| Formula | System | Theory | Remark | Standard half-cell reduction potential versus SHE [V] |
|---|---|---|---|---|
| aqueous [WO2Cl(OH)2(H2O)]⁻/[WOCl(OH)4]²⁻ couple | - | r²SCAN-D4/SMD//B3LYP-D4 with no outer waters and a literature proton hydration energy | the same calculation in ωB97M-V/SMD missed its lab check; the method's mean absolute error on like measurements is 0.26 V | -1.59 |
| the aqueous half-reaction [TeOF2(OH)3]⁻ + 2 H⁺ + 2 e⁻ ⇌ [TeF2(OH)3]⁻ + H2O | - | ωB97M-V/C-PCM//B3LYP-D4 with no outer waters | the same calculation in ωB97M-V/SMD missed its lab check | 1.06 |
| aqueous [TeO2F4]²⁻ + 2 H⁺ + 2 e⁻ → [TeOF4]²⁻ + H2O | - | r²SCAN-D4/SMD//B3LYP-D4 with no outer waters | the same calculation in ωB97M-V/SMD missed its lab check; the method's mean absolute error on like measurements is 0.26 V | 0.99 |
| aqueous [VOF(OH)(H2O)3]/[VF(OH)3(H2O)2]⁻ redox couple | - | ωB97M-V/SMD//B3LYP-D4 with 12 explicit outer waters | the method's mean absolute error on like measurements is 0.19 V; a structure keeps a stray imaginary mode | 0.05 |
| aqueous [MoO2F(OH)(H2O)2]/[MoOF(OH)3(H2O)]⁻ redox couple | - | ωB97M-V/SMD//B3LYP-D4 with no outer waters and a literature proton hydration energy | this method missed its lab check; the method's mean absolute error on like measurements is 0.49 V | 0.09 |
| the aqueous half-reaction [Cu(H3SiO4)2(H2O)3] + e⁻ ⇌ [Cu(H3SiO4)2]⁻ + 3 H2O | ligand, in any protonation state: silicate | r²SCAN-D4/SMD//B3LYP-D4 with 12 explicit outer waters | the method's mean absolute error on like measurements is 0.30 V | 0.01 |
| aqueous [GeF2(OH)2(H2O)2] + 2 H⁺ + 2 e⁻ ⇌ [GeF2(H2O)] + 3 H2O | - | ωB97M-V/SMD//B3LYP-D4 with 12 explicit outer waters plus a DLPNO-CCSD(T) correction found without them | the method's mean absolute error on like measurements is 0.08 V | -0.02 |